Relaxed structures from a DFT study of C on O's site next to Mg on Zr's site in ZrO2 (P21/c); on the O site with 3 Zr at a mean 2.09 Å

They can include metastable forms, forms that only their symmetry keeps from distorting, and reference structures, such as a clean host or a free molecule. Many lattices were held, and may come from another functional. Learned potentials proposed many of the starting structures, and made any amorphous part.

A supercell with the defect (1 C, 1 Mg, 95 O and 47 Zr atoms, net moment 2 μB), relaxed in HSE06:
144
Lattice="-4.2917 -10.4497 -5.2508 4.2917 -10.4497 5.2508 -11.1685 5.2249 5.2802" pbc="T T T"
Zr -3.433 -10.289 -3.744
O -4.974 -9.12 -2.75
O -4.545 -11.76 -2.462
O -4.492 -6.568 -2.491
O -7.731 -9.63 -1.932
O -2.557 -4.196 -1.866
O -2.558 -14.748 -1.844
O -2.63 -9.548 -1.846
Zr -5.979 -10.635 -1.46
Zr -6.075 -5.456 -1.524
Zr -3.82 -13.289 -1.115
Zr -8.94 -8.096 -1.115
Zr -3.788 -8.048 -1.103
O -7.224 -12.152 -0.854
O -2.105 -17.358 -0.765
O -2.117 -12.151 -0.773
O -7.254 -6.964 -0.792
O -12.411 -6.931 -0.763
O -2.117 -6.904 -0.768
O -0.223 -19.601 -0.11
O -5.381 -14.387 -0.103
O -0.212 -14.392 -0.123
O -10.513 -9.187 -0.123
O -5.361 -9.185 -0.115
O -0.228 -9.189 -0.12
O -10.557 -3.969 -0.099
O -0.182 -4.004 -0.126
O -5.403 -3.946 -0.133
C -2.475 -1.023 -0.032
O -10.064 -6.517 0.137
O -4.937 -6.489 0.138
O -4.924 -11.708 0.161
O -8.161 -8.788 0.742
O -3.03 -3.555 0.725
O -3.041 -13.972 0.785
O -3.039 -8.743 0.789
O -13.36 -3.534 0.82
O -8.218 -3.547 0.786
Zr -1.339 -18.054 1.106
Zr -6.487 -12.84 1.107
Zr -1.341 -12.847 1.11
Zr -11.645 -7.619 1.121
Zr -6.492 -7.604 1.121
Zr -1.326 -7.624 1.116
Mg -1.202 -2.681 1.149
Zr -11.668 -2.392 1.143
Zr -6.546 -2.405 1.133
O -2.504 -0.966 1.282
Zr -4.247 -15.446 1.533
Zr 0.919 -15.432 1.529
Zr -9.39 -10.231 1.534
Zr -9.417 -5.015 1.544
Zr -4.202 -4.979 1.522
Zr 0.924 -5.011 1.532
Zr -4.335 0.261 1.462
Zr -4.235 -10.222 1.55
Zr 0.908 -10.242 1.556
O -2.539 -16.572 1.85
O -7.692 -11.359 1.85
O -2.546 -11.364 1.857
O -7.719 -6.167 1.871
O -12.87 -6.148 1.867
O -2.529 -6.143 1.859
O -7.717 -0.918 1.875
O -5.817 -14.327 2.512
O -0.659 -14.347 2.513
O -10.944 -9.111 2.516
O -5.808 -9.103 2.51
O -0.65 -9.137 2.504
O -10.97 -3.885 2.532
O -5.802 -3.88 2.508
O -5.813 1.347 2.495
O -0.593 -3.952 2.564
O -5.358 -17.026 2.761
O -10.495 -11.799 2.773
O -5.37 -11.787 2.772
O -0.218 -11.801 2.795
O -10.528 -6.563 2.779
O -5.375 -6.568 2.773
O -0.194 -6.596 2.754
O -10.524 -1.34 2.788
O -5.354 -1.329 2.759
O 1.741 -9.446 3.345
O -8.622 -14.762 3.425
O -3.489 -14.78 3.423
O -8.599 -9.505 3.398
O -3.48 -9.539 3.424
O -8.611 -4.299 3.394
O -3.464 -4.316 3.412
O -8.625 0.906 3.43
Zr -6.921 -10.664 3.746
Zr -1.8 -10.693 3.739
Zr -6.92 -5.438 3.743
Zr -1.746 -5.431 3.725
Zr -6.92 -15.907 3.751
Zr -12.06 -10.671 3.756
Zr -12.097 -5.451 3.759
Zr -12.063 -0.211 3.774
Zr -6.942 -0.228 3.753
Zr 0.499 -8.053 4.144
Zr -4.66 -2.822 4.145
Zr -9.81 -13.276 4.193
Zr -4.704 -13.291 4.164
Zr 0.431 -13.317 4.215
Zr -9.825 -8.053 4.178
Zr -4.679 -8.046 4.167
Zr -9.835 -2.854 4.178
Zr -9.847 2.403 4.193
O -3.028 -12.163 4.476
O -8.133 -12.137 4.504
O -2.978 -6.925 4.479
O -8.135 -1.709 4.505
O -8.165 -6.859 4.559
O -6.243 -9.172 5.146
O -1.1 -9.171 5.118
O -6.225 -3.956 5.14
O -10.962 3.941 5.329
O -10.935 -11.704 5.412
O -5.806 -11.723 5.408
O -0.77 -11.725 5.405
O -10.948 -6.503 5.424
O -5.797 -6.494 5.396
O -0.641 -6.477 5.377
O -10.932 -1.305 5.418
O -5.791 -1.279 5.392
O -9.026 -8.779 6.02
O 1.217 -8.703 6.046
O -9.014 -3.607 6.021
O -3.899 -3.496 6.035
O -3.905 -8.74 6.055
O -9.034 1.694 6.057
Zr -7.356 -7.613 6.393
Zr -2.214 -7.589 6.351
Zr -7.353 -2.4 6.372
Zr -5.114 -10.219 6.802
Zr -5.093 -4.996 6.785
O -8.574 -11.358 7.147
O -3.396 -6.112 7.101
O -8.551 -0.941 7.133
O -8.65 -6.293 7.336
O -6.669 -9.1 7.779
O -6.671 -3.896 7.787
O -6.204 -6.554 7.995
Zr -7.722 -5.394 9.016

A supercell with the defect (1 C, 1 Mg, 95 O and 47 Zr atoms), relaxed in HSE06:
144
Lattice="-4.2917 -10.4497 -5.2508 4.2917 -10.4497 5.2508 -11.1685 5.2249 5.2802" pbc="T T T"
Zr -3.444 -10.287 -3.745
O -4.988 -9.12 -2.744
O -4.615 -11.773 -2.49
O -4.492 -6.574 -2.496
O -7.735 -9.653 -1.942
O -2.569 -4.226 -1.859
O -2.569 -14.756 -1.831
O -2.653 -9.569 -1.836
Zr -6.074 -5.451 -1.529
Zr -5.981 -10.62 -1.434
Zr -3.827 -13.291 -1.111
Zr -8.945 -8.089 -1.111
Zr -3.788 -8.043 -1.101
O -7.222 -12.153 -0.859
O -2.094 -17.387 -0.788
O -2.124 -12.158 -0.784
O -7.246 -6.98 -0.811
O -12.404 -6.94 -0.773
O -2.107 -6.921 -0.779
O -0.227 -19.607 -0.108
O -5.39 -14.385 -0.1
O -0.218 -14.395 -0.128
O -10.516 -9.187 -0.117
O -5.362 -9.176 -0.101
O -0.233 -9.194 -0.114
O -10.56 -3.971 -0.093
O -0.189 -4.002 -0.123
O -5.422 -3.95 -0.116
O -10.057 -6.518 0.134
O -4.933 -6.488 0.13
O -4.92 -11.704 0.161
O -8.161 -8.784 0.742
O -3.056 -13.963 0.79
O -3.043 -8.736 0.797
O -13.369 -3.531 0.829
O -8.229 -3.525 0.806
O -3.033 -3.543 0.754
O -2.522 -0.875 1.007
Zr -1.351 -18.061 1.106
Zr -1.341 -12.853 1.104
Zr -6.487 -12.841 1.109
Zr -11.647 -7.618 1.118
Zr -6.49 -7.602 1.117
Zr -1.325 -7.627 1.116
Zr -11.668 -2.397 1.145
Zr -6.536 -2.402 1.124
Mg -1.198 -2.676 1.178
Zr -4.252 -15.447 1.535
Zr 0.915 -15.439 1.525
Zr -9.393 -10.232 1.534
Zr -9.417 -5.013 1.549
Zr -4.206 -4.978 1.524
Zr 0.921 -5.011 1.53
Zr -4.364 0.269 1.472
Zr 0.908 -10.253 1.56
Zr -4.233 -10.221 1.558
O -2.534 -16.558 1.834
O -7.686 -11.351 1.842
O -2.55 -11.363 1.849
O -7.713 -6.15 1.852
O -12.879 -6.147 1.863
O -2.525 -6.137 1.851
O -7.704 -0.902 1.863
O -0.677 -14.364 2.496
O -5.823 -14.324 2.518
O -10.949 -9.106 2.515
O -5.811 -9.098 2.515
O -0.659 -9.137 2.51
O -10.979 -3.887 2.54
O -5.807 -3.872 2.514
O -5.828 1.356 2.51
O -0.594 -3.957 2.572
O -5.346 -1.322 2.748
O -5.358 -17.024 2.758
O -10.493 -11.786 2.77
O -5.369 -11.787 2.773
O -0.226 -11.814 2.768
O -10.531 -6.561 2.771
O -5.373 -6.566 2.764
O -0.192 -6.598 2.751
O -10.521 -1.345 2.785
O -8.631 -14.768 3.434
O -3.501 -14.791 3.435
O -8.608 -9.515 3.401
O -3.485 -9.547 3.435
O 1.695 -9.519 3.408
O -8.625 -4.314 3.416
O -3.472 -4.324 3.422
O -8.637 0.891 3.44
Zr -6.923 -15.903 3.75
Zr -6.923 -10.663 3.744
Zr -1.797 -10.693 3.73
Zr -6.918 -5.435 3.739
Zr -1.749 -5.432 3.723
Zr -12.064 -10.671 3.754
Zr -12.101 -5.452 3.757
Zr -12.063 -0.209 3.77
Zr -6.946 -0.226 3.752
Zr 0.49 -8.054 4.146
Zr -4.662 -2.818 4.144
Zr -9.813 -13.27 4.193
Zr -4.705 -13.288 4.17
Zr 0.427 -13.327 4.214
Zr -9.829 -8.053 4.171
Zr -4.683 -8.043 4.166
Zr -9.841 -2.852 4.185
Zr -9.849 2.399 4.192
O -3.018 -12.172 4.469
O -8.13 -12.145 4.497
O -8.149 -6.884 4.526
O -2.978 -6.931 4.471
O -8.129 -1.722 4.49
C 1.856 -11.618 4.991
O -6.243 -9.176 5.146
O -1.119 -9.168 5.13
O -6.23 -3.953 5.138
O -10.952 3.934 5.324
O -10.94 -11.708 5.409
O -5.805 -11.725 5.406
O -0.754 -11.701 5.39
O -10.948 -6.504 5.411
O -5.793 -6.488 5.384
O -0.645 -6.472 5.371
O -10.93 -1.303 5.416
O -5.788 -1.275 5.384
O -9.038 -8.769 6.025
O -3.903 -3.486 6.037
O -3.918 -8.725 6.067
O 1.182 -8.675 6.062
O -9.035 -3.576 6.059
O -9.042 1.7 6.063
Zr -2.22 -7.584 6.35
Zr -7.353 -7.616 6.377
Zr -7.351 -2.393 6.37
Zr -5.115 -10.223 6.801
Zr -5.093 -4.99 6.779
O -8.569 -11.357 7.136
O -3.389 -6.094 7.089
O -8.544 -0.922 7.119
O -8.611 -6.252 7.274
O -6.676 -9.103 7.778
O -6.657 -3.866 7.773
O -6.181 -6.563 7.982
Zr -7.682 -5.403 9.004
